Computed values

1. silicon-III, (110) plane strained biaxially by +0.5%: SCC-DFTB (tight binding) lowest q = 0 optical phonon frequency ν_opt (minus sign if imaginary) 171.0 cm^-1
2. Nb₃TiC₄ (niobium titanium carbide) in #65: DFT (PBEsol) lowest q = 0 optical phonon frequency ν_opt (minus sign if imaginary) 151.7 cm^-1, total EPC strength λ 0.647, conduction-electron mean free path at 300 K 4.933 nm
3. copper(III) fluoride in #182, (101̄0) plane strained biaxially by -1%: r2SCAN meta-GGA lowest q = 0 optical phonon frequency ν_opt (minus sign if imaginary) 169.0 cm^-1
4. La₃NOS₂ in #12: DFT (PBEsol) lowest q = 0 optical phonon frequency ν_opt (minus sign if imaginary) 62.68 cm^-1, mean clamped-ion dielectric constant 6.358, orientationally averaged refractive index in the long-wavelength limit 2.522
5. ordered MgS₀.₂Se₀.₈ in #139: DFT (PBEsol) lowest q = 0 optical phonon frequency ν_opt (minus sign if imaginary) 64.09 cm^-1, mean clamped-ion dielectric constant 6.397, orientationally averaged refractive index in the long-wavelength limit 2.529, optical birefringence (extraordinary minus ordinary) -0.008
6. gallium oxide in #12: PET-OMat-S (machine-learned potential) lowest q = 0 optical phonon frequency ν_opt (minus sign if imaginary) 49.02 cm^-1
7. BGa₄Sb₅ in #119: DFT (PBEsol) lowest q = 0 optical phonon frequency ν_opt (minus sign if imaginary) 42.19 cm^-1
8. Ti₆PdSb (titanium palladium antimonide) in #200: DFT (PBEsol) lowest q = 0 optical phonon frequency ν_opt (minus sign if imaginary) 122.7 cm^-1, total EPC strength λ 0.473, conduction-electron mean free path at 300 K 3.060 nm
9. CoRh2Pd in I-4m2: DFT (PBEsol) lowest q = 0 optical phonon frequency ν_opt (minus sign if imaginary) 162.2 cm^-1
10. ordered ScSb₀.₂P₀.₈ in #71, keeping the Y₅SbP₄ lattice: MACE-MPA-0 (machine-learned potential) lowest q = 0 optical phonon frequency ν_opt (minus sign if imaginary) 17.84 cm^-1
11. Li4SrSb2 in R-3m: DFT (PBEsol) lowest q = 0 optical phonon frequency ν_opt (minus sign if imaginary) 65.15 cm^-1, mean clamped-ion dielectric constant 9.514, orientationally averaged refractive index in the long-wavelength limit 3.084
12. Na2SnGeBr6 in R3: DFT (PBEsol) lowest q = 0 optical phonon frequency ν_opt (minus sign if imaginary) 38.15 cm^-1, mean clamped-ion dielectric constant 5.206, orientationally averaged refractive index in the long-wavelength limit 2.282
13. δ-AuSn in P63/mmc, +0.5% uniaxial strain along [0001]: DFT (PBEsol) lowest q = 0 optical phonon frequency ν_opt (minus sign if imaginary) 53.94 cm^-1
14. KSrP (potassium strontium phosphide) in #216: vdW-DF2 lowest q = 0 optical phonon frequency ν_opt (minus sign if imaginary) 129.1 cm^-1
15. Cd₃S₂Se₄Zn₃ in #156: r2SCAN meta-GGA lowest q = 0 optical phonon frequency ν_opt (minus sign if imaginary) 25.22 cm^-1, orientation-averaged phonon thermal conductivity at 300 K 5.200 W/m-K, 300 K lattice thermal conductivity (LTC) transverse to the c axis 5.779 W/m-K, mean κ_lat of the monoisotopic crystal at T = 300 K 5.327 W/m-K
16. Bi₂OS₂ in #129, applied [001]–[100] shear of +4.5%: PET-OMat-S+D3(BJ) (machine-learned potential) lowest q = 0 optical phonon frequency ν_opt (minus sign if imaginary) 24.40 cm^-1
17. Sr₂IrBiO₆ (strontium iridium bismuth oxide) in #2: DFT (PBEsol) (remark: not the ground state) lowest q = 0 optical phonon frequency ν_opt (minus sign if imaginary) 82.70 cm^-1
18. NaLiBe₂Bi₂ intermetallic in #164: AM05 lowest q = 0 optical phonon frequency ν_opt (minus sign if imaginary) 23.07 cm^-1
19. copper thiophosphate in #215: DFT (PBEsol) lowest q = 0 optical phonon frequency ν_opt (minus sign if imaginary) 74.38 cm^-1
20. ordered Mg₀.₇₅Zn₀.₂₅O in #187: DFT (PBEsol) lowest q = 0 optical phonon frequency ν_opt (minus sign if imaginary) 149.6 cm^-1, orientation-averaged phonon thermal conductivity at 300 K 29.58 W/m-K, 300 K lattice thermal conductivity (LTC) transverse to the c axis 25.91 W/m-K, c-axis lattice thermal conductivity at 300 K 36.92 W/m-K, mean κ_lat of the monoisotopic crystal at T = 300 K 30.75 W/m-K
21. ordered Zr₀.₇₅Ti₀.₂₅O₂ in #215: HSE06 hybrid DFT lowest q = 0 optical phonon frequency ν_opt (minus sign if imaginary) 139.7 cm^-1
22. Li2BeGeSe4 in I-4: r2SCAN meta-GGA lowest q = 0 optical phonon frequency ν_opt (minus sign if imaginary) 80.39 cm^-1, mean clamped-ion dielectric constant 5.475, orientationally averaged refractive index in the long-wavelength limit 2.340, optical birefringence (extraordinary minus ordinary) 0.096
23. half-Heusler BiDyPd: DFT (PBEsol) (remark: not the ground state) lowest q = 0 optical phonon frequency ν_opt (minus sign if imaginary) 116.5 cm^-1
24. CsH₂I₄K in #97: SevenNet-0+D3(BJ) (machine-learned potential) lowest q = 0 optical phonon frequency ν_opt (minus sign if imaginary) -1010 cm^-1
25. PdPtNi2GeSi in P4mm, -0.8% uniaxial strain along [110]: MACE-MPA-0 (machine-learned potential) lowest q = 0 optical phonon frequency ν_opt (minus sign if imaginary) 82.34 cm^-1
26. Ga4AlAs3Sb2 in R3m, +2.4% biaxial strain in the (10-10) plane, other dimensions held: DFT (PBEsol) lowest q = 0 optical phonon frequency ν_opt (minus sign if imaginary) 37.01 cm^-1
27. Ag2ZnSnS3Se in P1: PET-MAD-S 1.6 (machine-learned potential) lowest q = 0 optical phonon frequency ν_opt (minus sign if imaginary) 22.96 cm^-1
28. BLiMgN₂ in #119: DFT (PBEsol) lowest q = 0 optical phonon frequency ν_opt (minus sign if imaginary) 248.3 cm^-1, orientation-averaged phonon thermal conductivity at 300 K 30.97 W/m-K, 300 K lattice thermal conductivity (LTC) transverse to the c axis 35.33 W/m-K, c-axis lattice thermal conductivity at 300 K 22.27 W/m-K, mean κ_lat of the monoisotopic crystal at T = 300 K 31.83 W/m-K
29. rock-salt AgCl in Fm-3m, +1.6% uniaxial strain along [111], other dimensions held: DFT (PBEsol) lowest q = 0 optical phonon frequency ν_opt (minus sign if imaginary) 106.8 cm^-1, mean clamped-ion dielectric constant 5.465, orientationally averaged refractive index in the long-wavelength limit 2.338, optical birefringence (extraordinary minus ordinary) 0.013 [expt.: unstrained AgCl (Fm-3m): electronic permittivity = 4 (square of refractive index), refractive index = 2.0638 (at 600 nm, 297.05 K)]
30. Al₂B₅N₆P in #160, (0001) plane strained biaxially by +3%: r2SCAN meta-GGA lowest q = 0 optical phonon frequency ν_opt (minus sign if imaginary) 117.0 cm^-1
31. Na₂MgSnBr₆ (sodium magnesium tin bromide) in #146: DFT (PBEsol) lowest q = 0 optical phonon frequency ν_opt (minus sign if imaginary) 48.21 cm^-1, mean clamped-ion dielectric constant 3.984, orientationally averaged refractive index in the long-wavelength limit 1.996, optical birefringence (extraordinary minus ordinary) 0.016
32. CsRbKBi in F-43m: PET-MAD-S 1.6+D3(BJ) (machine-learned potential) lowest q = 0 optical phonon frequency ν_opt (minus sign if imaginary) 49.26 cm^-1